monoclinic AlSbSe (space group P2_1/m) / r²SCAN+D3(BJ) / energy of formation -0.54 eV per atom